Simulation summary

- SnGe (P3m1), -2% biaxial strain in the (0001) plane: PET-OMAD-S (machine-learned potential) ΔE vs. the undeformed cell 6.418 meV/atom, mean in-plane normal stress in the tension-positive convention -1.875 GPa
- Bi$_2$Ba$_2$O$_5$ (P2$_1$/c), +2.4% biaxial strain parallel to (001), zero out-of-plane strain: CHGNet 0.3.0 (machine-learned potential) ΔE vs. the undeformed cell 6.054 meV/atom, mean in-plane normal stress in the tension-positive convention 1.951 GPa
- CdPbSeTe (R3m), under biaxial strain of -1% in the (0001) plane: PET-MAD-S 1.6 (machine-learned potential) ΔE vs. the undeformed cell 1.437 meV/atom, mean in-plane normal stress in the tension-positive convention -0.786 GPa
- Si$_9$Ge$_3$N$_{16}$ (P1), under biaxial strain of -1.5% in the (100) plane: DFT (PBE) ΔE vs. the undeformed cell 6.835 meV/atom, mean in-plane normal stress in the tension-positive convention -6.580 GPa
- MoWS$_3$Se (P3m1), under biaxial strain of -1.5% in the (0001) plane: GFN1-xTB (tight binding) (remark: doubtful: it relaxed to a cell whose proportions differ from the given one's by over 8%) ΔE vs. the undeformed cell 5.189 meV/atom, mean in-plane normal stress in the tension-positive convention -3.213 GPa
- K$_3$S$_2$O (P3), under biaxial strain of +0.8% in the (0001) plane: SevenNet-l3i5 (machine-learned potential) ΔE vs. the undeformed cell 0.516 meV/atom, mean in-plane normal stress in the tension-positive convention 0.378 GPa
- Mo$_2$Ta (Fmmm), +1.5% biaxial strain parallel to (001), zero out-of-plane strain: EAM (force field) ΔE vs. the undeformed cell 12.08 meV/atom, mean in-plane normal stress in the tension-positive convention 7.615 GPa
- HZO (P$\bar{4}$m2), under biaxial strain of -0.75% in the (001) plane: DFT (PBEsol) ΔE vs. the undeformed cell 2.475 meV/atom, mean in-plane normal stress in the tension-positive convention -4.510 GPa
- ScGaN2 (P3m1), +4.5% biaxial strain in the (11-20) plane: DFT (PBEsol) ΔE vs. the undeformed cell 40.00 meV/atom, mean in-plane normal stress in the tension-positive convention 11.27 GPa
- vanadium disulfide, ultrathin sheet, ε$_{biax}$ = +2.4% in plane: SevenNet-l3i5 (machine-learned potential) ΔE vs. the undeformed cell 8.894 meV/atom, average in-plane stress (tensile positive) 1.919 N/m
- V$_2$Se$_3$Te, ultrathin sheet, ε$_{biax}$ = +2.4% in plane: MACE-MPA-0 (machine-learned potential) ΔE vs. the undeformed cell 10.01 meV/atom, average in-plane stress (tensile positive) 1.977 N/m
- GaSc$_3$O$_6$ (R3), +1.2% uniaxial deformation along [1$\bar{1}$00]: MACE-MPA-0 (machine-learned potential) ΔE vs. the undeformed cell 1.032 meV/atom, axial stress under uniaxial loading (tensile positive) 2.394 GPa
- Sr2PdO3 (Immm), +1.5% biaxial strain in the (100) plane: MACE-MPA-0 (machine-learned potential) ΔE vs. the undeformed cell 5.284 meV/atom, mean in-plane normal stress in the tension-positive convention 3.525 GPa
- monoclinic barium bismuthate (C2/m), under biaxial strain of +1% in the (100) plane: DFT (PBE) ΔE vs. the undeformed cell 2.101 meV/atom, mean in-plane normal stress in the tension-positive convention 2.080 GPa, N(E) within ~0.2 eV of E$_F$ 0.039 states/eV per atom
- Mo$_2$WNbS$_8$ (Cm), -1.2% uniaxial deformation along [010]: PBE+D3(BJ) ΔE vs. the undeformed cell 1.846 meV/atom, axial stress under uniaxial loading (tensile positive) -2.576 GPa
- ZrAgSi2 (P4/nmm), +1.8% shear strain between [110] and [001]: PET-OMat-S (machine-learned potential) ΔE vs. the undeformed cell 1.289 meV/atom, shearing stress 1.327 GPa
- AlInN2 (R-3m), +2.25% uniaxial strain along [0001]: SCAN ΔE vs. the undeformed cell 6.925 meV/atom, axial stress under uniaxial loading (tensile positive) 10.46 GPa
- Pb3S2Se (P-3m1), +0.75% uniaxial strain along [11-20]: DFT (PBEsol) ΔE vs. the undeformed cell 0.252 meV/atom, axial stress under uniaxial loading (tensile positive) 0.443 GPa
- Ru$_4$Ge$_3$Si (R3), under biaxial strain of +1% in the (0001) plane: DFT (PBEsol) ΔE vs. the undeformed cell 3.187 meV/atom, mean in-plane normal stress in the tension-positive convention 4.040 GPa
- KLi3GeO4 (P-1), -1.5% biaxial strain in the (001) plane, other dimensions held: DFT (PBEsol) ΔE vs. the undeformed cell 3.162 meV/atom, mean in-plane normal stress in the tension-positive convention -2.571 GPa
- ZnMg$_3$O$_4$ (Pm$\bar{3}$m), +2% biaxial strain parallel to (001), zero out-of-plane strain: rigid-ion Morse (force field) ΔE vs. the undeformed cell 8.819 meV/atom, mean in-plane normal stress in the tension-positive convention 7.029 GPa
- AlGaP$_2$ (R3m), -3.6% biaxial strain parallel to (0001), zero out-of-plane strain: DFT (PBEsol) ΔE vs. the undeformed cell 38.58 meV/atom, mean in-plane normal stress in the tension-positive convention -8.979 GPa
- AlZr (P4/mmm), +1.6% strain along the [001] axis, no transverse cell relaxation: MACE-MPA-0 (machine-learned potential) ΔE vs. the undeformed cell 2.862 meV/atom, axial stress under uniaxial loading (tensile positive) 2.924 GPa
- wurtzite silicon carbide, +2.4% uniaxial deformation along [1$\bar{1}$00]: EDIP (force field) ΔE vs. the undeformed cell 6.886 meV/atom, axial stress under uniaxial loading (tensile positive) 8.864 GPa